Simulation summary

DFT (r2SCAN) gives Hf7Co2As2 in Imm2 a hafnium 5d density of states at the Fermi energy per eV per hafnium atom of 0.76, a cobalt 3d density of states at the Fermi energy per eV per cobalt atom of 0.65, an arsenic 4s density of states at the Fermi energy per eV per arsenic atom of 0.013 and an arsenic 4p density of states at the Fermi energy per eV per arsenic atom of 0.076. DFT (r2SCAN) gives triclinic Ca₃Co₃N₅ in P1̄ a calcium 3d density of states at the Fermi energy per eV per calcium atom of 0.041, a cobalt 3d density of states at the Fermi energy per eV per cobalt atom of 0.45 and a nitrogen 2p density of states at the Fermi energy per eV per nitrogen atom of 0.13. DFT (r2SCAN) predicts that RhCu5 in C2/m has a rhodium 4d density of states at the Fermi energy per eV per rhodium atom of 0.88 and a copper 3d density of states at the Fermi energy per eV per copper atom of 0.15. DFT (r2SCAN) predicts that orthorhombic Ge₄La₂PdRh in Amm2 has a lanthanum 5d density of states at the Fermi energy per eV per lanthanum atom of 0.58, a lanthanum 4f density of states at the Fermi energy per eV per lanthanum atom of 0.096, a rhodium 4d density of states at the Fermi energy per eV per rhodium atom of 0.47, a palladium 4d density of states at the Fermi energy per eV per palladium atom of 0.30, a germanium 4s density of states at the Fermi energy per eV per germanium atom of 0.070 and a germanium 4p density of states at the Fermi energy per eV per germanium atom of 0.35. DFT (r2SCAN) gives tetragonal Ag₂PdY₃ in P4/mmm an yttrium 4d density of states at the Fermi energy per eV per yttrium atom of 0.85, a palladium 4d density of states at the Fermi energy per eV per palladium atom of 0.22 and a silver 4d density of states at the Fermi energy per eV per silver atom of 0.070. DFT (r2SCAN) predicts that Mg3AgAu12 in P4/mmm has a silver 4d density of states at the Fermi energy per eV per silver atom of 0.030 and a gold 5d density of states at the Fermi energy per eV per gold atom of 0.088. DFT (r2SCAN) gives rhombohedral GaMg₄Zn in R3̄m a zinc 3d density of states at the Fermi energy per eV per zinc atom of 0.003, a gallium 4s density of states at the Fermi energy per eV per gallium atom of 0.040 and a gallium 4p density of states at the Fermi energy per eV per gallium atom of 0.90. DFT (r2SCAN) gives MgAgAu in Imm2 a silver 4d density of states at the Fermi energy per eV per silver atom of 0.032 and a gold 5d density of states at the Fermi energy per eV per gold atom of 0.049. DFT (r2SCAN) gives rhombohedral Au₃Sc₄Sn in R3̄m a scandium 3d density of states at the Fermi energy per eV per scandium atom of 0.65, a gold 5d density of states at the Fermi energy per eV per gold atom of 0.075, a tin 5s density of states at the Fermi energy per eV per tin atom of 0.011 and a tin 5p density of states at the Fermi energy per eV per tin atom of 0.23. DFT (r2SCAN) predicts that tetragonal NpPd₂Si₂ in I4/mmm has a neptunium 6d density of states at the Fermi energy per eV per neptunium atom of 0.58, a neptunium 5f density of states at the Fermi energy per eV per neptunium atom of 0.51, a palladium 4d density of states at the Fermi energy per eV per palladium atom of 0.35 and a silicon 3p density of states at the Fermi energy per eV per silicon atom of 0.36. DFT (r2SCAN) predicts that tetragonal Rh₆RuZn in P4/mmm has a ruthenium 4d density of states at the Fermi energy per eV per ruthenium atom of 1.17, a rhodium 4d density of states at the Fermi energy per eV per rhodium atom of 0.91 and a zinc 3d density of states at the Fermi energy per eV per zinc atom of 0.029. DFT (r2SCAN) gives Heusler InMgNi₂ a nickel 3d density of states at the Fermi energy per eV per nickel atom of 0.73, an indium 5s density of states at the Fermi energy per eV per indium atom of 0.063 and an indium 5p density of states at the Fermi energy per eV per indium atom of 0.46. DFT (r2SCAN) gives tetragonal ScY₂Zn₂ in P4/mbm an yttrium 4d density of states at the Fermi energy per eV per yttrium atom of 0.93, a scandium 3d density of states at the Fermi energy per eV per scandium atom of 1.19 and a zinc 3d density of states at the Fermi energy per eV per zinc atom of 0.010. DFT (r2SCAN) predicts that monoclinic Fe₄Ge₄Y₃ in C2/m has an yttrium 4d density of states at the Fermi energy per eV per yttrium atom of 0.46, an iron 3d density of states at the Fermi energy per eV per iron atom of 0.68, a germanium 4s density of states at the Fermi energy per eV per germanium atom of 0.009 and a germanium 4p density of states at the Fermi energy per eV per germanium atom of 0.14. r2SCAN+rVV10 predicts that Sr2N in R-3m has a strontium 4d density of states at the Fermi energy per eV per strontium atom of 0.25 and a nitrogen 2p density of states at the Fermi energy per eV per nitrogen atom of 0.11. DFT (r2SCAN) gives tetragonal Co₂Ga₂IrMn₂Pt in P4̄m2 a manganese 3d density of states at the Fermi energy per eV per manganese atom of 0.35, a cobalt 3d density of states at the Fermi energy per eV per cobalt atom of 0.39, an iridium 5d density of states at the Fermi energy per eV per iridium atom of 0.39, a platinum 5d density of states at the Fermi energy per eV per platinum atom of 0.13, a gallium 4s density of states at the Fermi energy per eV per gallium atom of 0.020 and a gallium 4p density of states at the Fermi energy per eV per gallium atom of 0.15. DFT (r2SCAN) gives Yb3Re2O10 in C2/m an ytterbium 5d density of states at the Fermi energy per eV per ytterbium atom of 0.030, an ytterbium 4f density of states at the Fermi energy per eV per ytterbium atom of 4.28, a rhenium 5d density of states at the Fermi energy per eV per rhenium atom of 0.21 and an oxygen 2p density of states at the Fermi energy per eV per oxygen atom of 0.069. DFT (r2SCAN) predicts that tetragonal FePd₉Sc₂ in P4/mmm has a scandium 3d density of states at the Fermi energy per eV per scandium atom of 0.39, an iron 3d density of states at the Fermi energy per eV per iron atom of 0.52 and a palladium 4d density of states at the Fermi energy per eV per palladium atom of 0.50. DFT (r2SCAN) predicts that monoclinic Ga₂PdPt in P2₁ has a palladium 4d density of states at the Fermi energy per eV per palladium atom of 0.14, a platinum 5d density of states at the Fermi energy per eV per platinum atom of 0.19, a gallium 4s density of states at the Fermi energy per eV per gallium atom of 0.052 and a gallium 4p density of states at the Fermi energy per eV per gallium atom of 0.18. DFT (r2SCAN) gives tetragonal CoIn₂Pd in P4/mmm a cobalt 3d density of states at the Fermi energy per eV per cobalt atom of 0.72, a palladium 4d density of states at the Fermi energy per eV per palladium atom of 0.16, an indium 5s density of states at the Fermi energy per eV per indium atom of 0.039 and an indium 5p density of states at the Fermi energy per eV per indium atom of 0.19. DFT (r2SCAN) predicts that orthorhombic BiInO₄ in Cmmm has a bismuth 6s density of states at the Fermi energy per eV per bismuth atom of 0.002, a bismuth 6p density of states at the Fermi energy per eV per bismuth atom of 0.00, an indium 5s density of states at the Fermi energy per eV per indium atom of 0.001, an indium 5p density of states at the Fermi energy per eV per indium atom of 0.00 and an oxygen 2p density of states at the Fermi energy per eV per oxygen atom of 0.020. DFT (r2SCAN) predicts that tetragonal Co₂Ge₂Tb in I4/mmm has a terbium 5d density of states at the Fermi energy per eV per terbium atom of 0.49, a cobalt 3d density of states at the Fermi energy per eV per cobalt atom of 0.69, a germanium 4s density of states at the Fermi energy per eV per germanium atom of 0.026 and a germanium 4p density of states at the Fermi energy per eV per germanium atom of 0.20. r2SCAN+rVV10 gives hexagonal La₂NiSb₂ in P6₃/mmc a lanthanum 5d density of states at the Fermi energy per eV per lanthanum atom of 0.22, a lanthanum 4f density of states at the Fermi energy per eV per lanthanum atom of 0.019, a nickel 3d density of states at the Fermi energy per eV per nickel atom of 0.14, an antimony 5s density of states at the Fermi energy per eV per antimony atom of 0.001 and an antimony 5p density of states at the Fermi energy per eV per antimony atom of 0.058. r2SCAN+rVV10 predicts that rhombohedral Np₃S₈Tl₃U in R3̄m has a sulfur 3p density of states at the Fermi energy per eV per sulfur atom of 0.051. DFT (r2SCAN) predicts that tetragonal ordered BaMg₂Sn₁.₅Ge₀.₅ in P4̄m2 has a barium 5d density of states at the Fermi energy per eV per barium atom of 0.18, a tin 5s density of states at the Fermi energy per eV per tin atom of 0.023, a tin 5p density of states at the Fermi energy per eV per tin atom of 0.50, a germanium 4s density of states at the Fermi energy per eV per germanium atom of 0.063 and a germanium 4p density of states at the Fermi energy per eV per germanium atom of 0.50. DFT (r2SCAN) predicts that cubic CaInPdRh in F4̄3m has a calcium 3d density of states at the Fermi energy per eV per calcium atom of 0.22, a rhodium 4d density of states at the Fermi energy per eV per rhodium atom of 0.67, a palladium 4d density of states at the Fermi energy per eV per palladium atom of 0.33, an indium 5s density of states at the Fermi energy per eV per indium atom of 0.044 and an indium 5p density of states at the Fermi energy per eV per indium atom of 0.59. DFT (r2SCAN) gives tetragonal GaMn₃Pt₄ in I4/mmm a manganese 3d density of states at the Fermi energy per eV per manganese atom of 0.14, a platinum 5d density of states at the Fermi energy per eV per platinum atom of 0.12, a gallium 4s density of states at the Fermi energy per eV per gallium atom of 0.038 and a gallium 4p density of states at the Fermi energy per eV per gallium atom of 0.18. DFT (r2SCAN) gives hexagonal Cu₃ScZn₂ in P6₃/mmc a scandium 3d density of states at the Fermi energy per eV per scandium atom of 1.22, a copper 3d density of states at the Fermi energy per eV per copper atom of 0.11 and a zinc 3d density of states at the Fermi energy per eV per zinc atom of 0.010. DFT (r2SCAN) gives orthorhombic Mo₆TaV₅ in Immm a tantalum 5d density of states at the Fermi energy per eV per tantalum atom of 0.37, a vanadium 3d density of states at the Fermi energy per eV per vanadium atom of 0.59 and a molybdenum 4d density of states at the Fermi energy per eV per molybdenum atom of 0.47. DFT (r2SCAN) predicts that tetragonal Ir₄MgSn₆ in I4̄2m has an iridium 5d density of states at the Fermi energy per eV per iridium atom of 0.17, a tin 5s density of states at the Fermi energy per eV per tin atom of 0.021 and a tin 5p density of states at the Fermi energy per eV per tin atom of 0.15. DFT (r2SCAN) gives monoclinic Nb₂Ti₆V in C2/m a titanium 3d density of states at the Fermi energy per eV per titanium atom of 1.10, a niobium 4d density of states at the Fermi energy per eV per niobium atom of 0.98 and a vanadium 3d density of states at the Fermi energy per eV per vanadium atom of 0.64. DFT (r2SCAN) gives MgNiSi2 in Cmcm a nickel 3d density of states at the Fermi energy per eV per nickel atom of 0.30 and a silicon 3p density of states at the Fermi energy per eV per silicon atom of 0.20.